First-principles data

DFT-PBE gives orthorhombic Li2BiNbO6 (#38) (+3% [010] uniaxial strain) a calculated band gap of 0.4 eV.

DFT-r2SCAN gives orthorhombic YIn3N4 (#65) a calculated band gap of 0.3 eV.

DFT-PBEsol predicts that trigonal ScTaP2 (#156) has a calculated band gap of 0.0 eV.

When Al0.5In0.5N (alloy, wurtzite, P63mc) is measured, the optical gap is 2.56 eV (film, sputtered on sapphire, degenerate n-type 10^20-10^21 cm-3, Burstein-Moss shifted). HSE06@PBE predicts that InAlN2 (Cm) (+2.4% biaxial strain in the (100) plane, other dimensions held) has a calculated band gap of 2.0 eV.

DFT-HSE06 gives rhombohedral Ge2BiSbSe5 (#160) ((0001) biaxial strain, ε = +1%) (remark: doubtful: the gap is so narrow that the bands may be crossed or inverted) a calculated band gap of 0.1 eV.

DFT-PBEsol predicts that trigonal Cr2Nb4C3 (#164) has a calculated band gap of 0.0 eV.

DFT-PBE gives orthorhombic lithium sulfate (Li2SO4) (#70) a calculated band gap of 6.3 eV.

WC predicts that hexagonal InGaTe3 (#194) has a calculated band gap of 0.0 eV.